First-principles data

RuCl2(CO)3* → RuCl(CO)3* + Cl* on Ru(0001) precovered with 3.9 Cl/nm², supercell area of 1.02 nm²; rev-vdW-DF2; r(Ru···Cl) of the scissile bond in the transition structure 3.19 Å; abs(ν_imag) at the TS, rigid slab 38 cm^-1; total net Bader charge of the adsorbed species in the TS geometry -1.02 e; zero-point energy correction to the forward activation energy -0.02 eV